Simulation summary

## AlH2(hfac) adsorbed on Al/Cu-terminated η2-CuAl(001) (axes b < c < a), hfac: hexafluoroacetylacetonate
optB88-vdW//rev-vdW-DF2 results
remark: the same calculation in rev-vdW-DF2 missed its lab check on binding energies
adsorption Gibbs free energy ΔG_ads(T, p) at T = 200 °C and p = 10 Pa, harmonic approximation: -2.09 eV
adsorption Gibbs free energy ΔG_ads(T, p) at T = 300 °C and p = 10 Pa, harmonic approximation: -1.78 eV
adsorption Gibbs free energy ΔG_ads(T, p) at T = 400 °C and p = 10 Pa, harmonic approximation: -1.47 eV

## MgZnSe2 [P-4m2], Ge_Zn, alloy with an ordered atomic arrangement
HSE06 hybrid DFT results
remark: a charge may not be stable
ZPL energy for hole capture by the 0 charge state: 1.48 eV
Franck–Condon relaxation energy on hole trapping by the 0 charge state: 0.50 eV
average phonon energy for hole capture in charge state 0: 23 meV
lower-bound Huang-Rhys factor for capture of a hole by the defect with charge 0: 21.6
classical hole capture barrier from the configuration coordinate diagram (initial charge 0): 0.48 eV
emission maximum assuming radiative hole capture by a center of charge 0: 0.98 eV

## HfO2 [Pca21], Sr on Hf's site, charge -1, spin 1/2, about C1 symmetry, nucleus: Hf with 7 O at 2.02 to 2.24 Å, 2.08 Å from the atom with the most spin
HSE06 hybrid DFT results
remark: this charge is never the stable one; the electron may be partly the host's own; the isotropic part lacks core polarization
¹⁷⁷Hf isotropic hyperfine parameter a_iso: -25.7 MHz
¹⁷⁷Hf anisotropic hyperfine parameter b (A∥ = a + 2b): -0.82 MHz

## near-interface Si dangling-bond defect backed by one Si and two O in SiO2 on Si(001) (model 2), 0.9 Å into the amorphous SiO2 from interface 1, total charge 0, reaction: Si-Cl + H2O → Si-OH + HCl
RPBE results
remark: one path at one site in one model; not checked against measurements
reactant-state energy measured from the neutral passivated site and a gas-phase H2O molecule at infinite separation: 0.28 eV
energy at the top of the reaction barrier, taking the isolated uncharged passivated site plus H2O in vacuum as zero: 1.84 eV
final-state energy relative to the isolated neutral passivated site and gas-phase H2O: 0.14 eV